MnCoPtAl in F-43m was studied in PBEsol, where its magnetization M equals 1.25 μB per atom.
Within HSE06, CrAu3 in Pm-3m (up-up-down spin configuration) is found to have a magnetization M of 0.38 μB per atom.
Within MGGAC, CuCoF4 in Immm is found to have a magnetization M of 0.17 μB per atom.
Within HSE06, K2MnCl4Br2 in I4/mmm is found to have a magnetization M of 0.33 μB per atom.